{"formula": "near-interfacial nitrogen vacancy in the Al2SiO5/GaN(0001) system", "case": "interface 1 (Al2SiO5 on Ga-polar GaN(0001)), 1.5 Å into the GaN", "xc": "DFT-HSE06", "remark": "one site in one model; a metastable level; this method missed its lab check", "0/-1 trap level above the GaN valence band edge [eV]": 2.76}
{"formula": "interstitial H near the interface of SiO2 on the polar faces of GaN", "case": "1.6 Å into the amorphous SiO2 from interface 1, the Ga face, (0001), of GaN against SiO2, bonded to 1 O at charge +1, bonded to 1 Ga at charge -1", "xc": "HISS", "remark": "one site in one model; a metastable level in HSE06; the H stays a proton, with its electrons on the stack's own atoms; the same calculation in HSE06 missed its lab check", "+1/0 trap level above the GaN valence band edge [eV]": 3.54, "0/-1 trap level above the GaN valence band edge [eV]": 2.25}
{"formula": "Si dangling bond with N_3 back-bonding and an added S, near the Si3N4/GaN interface on the polar faces", "case": "interface 2 between GaN (N face, (000-1)) and amorphous Si3N4, 1.0 Å into the Si3N4", "xc": "HISS", "remark": "one site in one model; a metastable level in HSE06; a lower structure may be missing; the passivant also bonds to other atoms; its rebonding leaves an atom further out short of a bond; involves a charge at which the stack's own anions bond to each other; the same calculation in HSE06 missed its lab check", "+1/0 trap level above the GaN valence band edge [eV]": 3.06}
{"formula": "interstitial H in the near-interface region of the HfO2/GaN(0001) system", "case": "interface 2: HfO2 on the (000-1) N-terminated face of GaN, site 2.4 Å into the GaN, bonded to 1 N at q = +1, to 3 Ga at q = -1", "xc": "HISS", "remark": "one site in one model; a metastable level in HSE06; the same calculation in HSE06 missed its lab check", "0/-1 trap level above the GaN valence band edge [eV]": 1.83}
{"formula": "interstitial O in the near-interface region of the Al2O3/GaN(0001) system", "case": "0.0 Å into the GaN from interface 2, the N face, (000-1), of GaN against Al2O3, bonded to 3 Ga at charge +2, bonded to 3 Al at charge -2", "xc": "DFT-r2SCAN", "remark": "one site in one model; its depth differs with its charge; the same calculation in HSE06 missed its lab check", "0/-2 trap level above the GaN valence band edge [eV]": 0.99}